DFT results

According to r2SCAN+rVV10, isolated Sn(ads) at step B (triangular microfacet) of Au(111) has a d(Au)_min at the bottom of the step of 2.78 angstrom, a Bader charge at the step's foot of 0.72 e and an absolute Hirshfeld spin magnetic moment at the base of the step of 0.00 μ_B.